Simulation summary

| Crystal | Space group | Case | experiment | Functional | Remark | E_surf [J/m^2] |
|---|---|---|---|---|---|---|
| Al3Ca | P6_3/mmc | (20-21) surface | - | r2SCAN meta-GGA | - | 0.9 |
| Mg2Zn | P63/mmc | (10-10) surface | - | r2SCAN meta-GGA | - | 0.6 |
| Fe9Zn | R-3m | (01-18) surface | - | r2SCAN meta-GGA | - | 2.3 |
| Ag6Al2V | I4/mmm | (001) surface | - | r2SCAN meta-GGA | - | 0.9 |
| B8HfHo2Sc | P6/mmm | (11-28) surface | - | DFT (PBEsol) | - | 2.8 |
| rocksalt zirconium monocarbide | Fm-3m | (100) surface | ZrC (Fm-3m): mean surface energy = 0.9 J/m² | r2SCAN meta-GGA | - | 1.7 |
| LuOs2Re3Ta4 | P4/mmm | (001) surface | - | r2SCAN meta-GGA | - | 2.4 |
| MgNb2Ir2Zn3 | I-42d | (105) surface | - | r2SCAN meta-GGA | - | 2.1 |
| B2Co2U | I4/mmm | (001) surface, spin polarisation off | - | DFT (PBEsol) | - | 2.7 |
| AcRhSi3 | C2/m | (101) surface | - | r2SCAN meta-GGA | - | 1.2 |
| MnCo3B2 | Fmm2 | (113) surface | - | r2SCAN meta-GGA | - | 2.6 |
| Al3Ge2LiNa6O12 | P1 | (111) surface | - | r2SCAN meta-GGA | - | 1.1 |
| N4SiSnZn2 | Pna2_1 | (120) surface | - | r2SCAN+rVV10 | may be polar | 1.9 |
| antifluorite AsRh2 | - | (210) surface | - | r2SCAN meta-GGA | - | 1.8 |
| Lu2Mg3Pb3 | P6_3/mcm | (11-22) surface | - | r2SCAN meta-GGA | perhaps lowered by a distortion | 0.7 |
| M'-type gadolinium tantalate | - | (11-1) surface | - | r2SCAN+rVV10 | - | 1.1 |
| antiperovskite Ca3OSn | Pm-3m | (210) surface | - | r2SCAN meta-GGA | - | 1.1 |
| Ba6F42KSi6Ta | R-3 | (10-10) surface | - | r2SCAN meta-GGA | - | 0.3 |
| Ag3LuS6Sb2 | R-3 | (11-23) surface | - | r2SCAN+rVV10 | - | 0.4 |
| CF6O2Te | Cmmm | (201) surface | - | r2SCAN+rVV10 | - | 0.1 |
| LiNiSn | P21/m | (001) surface, no spin | - | r2SCAN meta-GGA | - | 0.9 |
| Fe3PdZr2 | R-3m | (01-12) surface | - | r2SCAN meta-GGA | - | 2.2 |
| Ga3Th | P6_3/mmc | (10-10) surface | - | r2SCAN meta-GGA | - | 1.2 |
| KIn3Cl4 | R3m | (10-10) surface | - | r2SCAN+rVV10 | - | 0.2 |